cubic BN, Si substituting for B, charge 0, spin 1/2, about C3v symmetry, nucleus: B with 4 N at 1.54 to 1.57 Å, 2.61 Å from the atom with the most spin, mean of 6 alike
functional: HSE06
remark: this charge is never the stable one; the cell is far too small for this state; in a test radical the isotropic part was over 25% off the all-electron value
smallest-magnitude ¹¹B A-tensor principal component: -0.65 MHz
boron-11 HFC principal value (second largest in magnitude): -0.83 MHz
¹¹B hyperfine tensor eigenvalue of largest magnitude: 1.06 MHz
part of the ¹¹B hyperfine constant a_iso due to core-electron spin polarization: -0.72 MHz